| Formula | Symmetry | Case | measured | Method | Result |
|---|---|---|---|---|---|
| ZrGeSi2O8 | P3 | at 4 GPa | - | DFT-r2SCAN | calculated band gap 5.35 eV |
| LiNiZrO4 | Pmc21 | - | - | DFT-r2SCAN | net spin moment 0.00 μB per atom |
| EuGa4 | I4/mmm | +1.5% biaxial strain in the (001) plane | unstrained EuGa4 (BaAl4 type, I4/mmm): a = 4.42, c = 10.75 Å | DFT-PBE | lattice parameter a 4.497 Å; unit-cell edge length c 10.48 Å; ρ$_{calc}$ 6.748 g/cc; average nearest-neighbor distance 2.733 Å; distance from europium to the closest atom in its first coordination shell 3.415 Å; maximum first-shell bond length around europium 3.453 Å |
| Zn$_2$SiGeP$_4$ | Pc | +3.6% (010) biaxial strain | - | DFT-PBEsol | strain energy 27.20 meV per atom; mean biaxial stress (tension positive) 6.020 GPa |
| ZrTaCu$_2$ | P4mm | at p = 6 GPa | - | DFT-PBEsol | volume change -3.342 % |
| In$_2$ClBr | - | atomically thin sheet, biaxially strained in plane by +3% | - | DFT-PBEsol | hole effective mass (harmonic mean over directions) 0.434 m0; strain energy 4.825 meV per atom; average in-plane stress σ$_{2D}$ (+ tensile, − compressive) 0.600 N/m |
| TiSn$_3$S$_3$Se$_5$ | Pm | - | - | PET-OMat-S+D3(BJ) (machine-learned potential) | Hill-averaged shear modulus G$_H$ 18.73 GPa; E$_{VRH}$ 47.78 GPa; Poisson's ratio (Hill) 0.275 |
| HfTiO4 | Pmmm | - | - | DFT-PBE | calculated direct band gap 1.866 eV |
| ThRu$_2$Si$_2$ | I4/mmm | - | - | PET-OMat-S (machine-learned potential) | softest optical mode frequency at q = 0 (negative if unstable) 103.5 cm⁻¹ |
| cubic Rb$_2$KInF$_6$ | - | - | - | DFT-PBEsol | heat of formation -2.73 eV/atom |
| Ge2Ni2O5 | P-3m1 | - | - | DFT (LDA) | mean density of states in a window of roughly ±0.2 eV centred on E$_F$ 0.734 states/eV per atom; DOS spin polarization near E$_F$ -26.17 %; maximum local spin moment 0.842 Bohr magnetons |
| Tl$_4$SnS$_4$ | P$\bar{4}$3m | - | - | DFT-PBE | hole effective mass (harmonic mean over directions) 0.582 m0 |
| Ta | Fm$\bar{3}$m | - | - | TPSS | total DOS at the Fermi energy 1.172 states/eV per atom; Fermi-surface average of v$_F$ 5.785 10⁵ m/s |
| pre-perovskite PbTiO$_3$ | - | +2% (110) biaxial strain | - | DFT-PBEsol | electron effective mass 0.99 m0 |
| CrTaS$_2$Se$_2$ | P3m1 | +1.5% equibiaxial strain in (0001), other strain components zero | - | rev-vdW-DF2 | average nearest-neighbor distance 2.448 Å; distance from chromium to the closest atom in its first coordination shell 2.350 Å; maximum first-shell bond length around chromium 2.473 Å |
| HfZr$_4$NbN$_6$ | Cm | +3% equibiaxial strain in (001), other strain components zero | - | DFT-r2SCAN | mean density of states in a window of roughly ±0.4 eV centred on E$_F$ 0.367 states/eV per atom; strain energy 39.41 meV per atom; mean biaxial stress (tension positive) 16.91 GPa |